scandium fluoride (Pnma, orthorhombic), non-spin-polarized
functional: r²SCAN+U
enthalpy of formation: -4.24 eV atom⁻¹
observed: ScF3 (Pm-3m): formation enthalpy -389.4 kcal/mol (298 K)

CaCdSe2 (Pnma, orthorhombic)
functional: DFT-r2SCAN
enthalpy of formation: -1.41 eV atom⁻¹

CuBi (R-3)
functional: DFT (LDA)
enthalpy of formation: 0.09 eV atom⁻¹

MnCo4Si3 (P4/mmm, tetragonal)
functional: DFT-r2SCAN
enthalpy of formation: -0.46 eV atom⁻¹

BePdW2O8 (P42/m, tetragonal)
functional: DFT-r2SCAN
enthalpy of formation: -2.03 eV atom⁻¹

Mn2FeReO6 (R3, rhombohedral)
functional: r²SCAN+U
enthalpy of formation: -1.83 eV atom⁻¹

Cu2ZrO3 (P-1, triclinic)
functional: DFT-r2SCAN
enthalpy of formation: -2.03 eV atom⁻¹

Na4Li7Cu3SiTe9 (C2221, orthorhombic)
functional: HSEsol
enthalpy of formation: -0.80 eV atom⁻¹

MoSe4 (P1)
functional: r²SCAN+rVV10
enthalpy of formation: -0.43 eV atom⁻¹

LaPtNbO6 (P21/m, monoclinic)
functional: DFT-r2SCAN
enthalpy of formation: -2.41 eV atom⁻¹

LaSnSbO6 (P312, trigonal)
functional: r²SCAN+rVV10
enthalpy of formation: -2.41 eV atom⁻¹

LiInTh2N4 (Cmmm)
functional: DFT-r2SCAN
enthalpy of formation: -1.07 eV atom⁻¹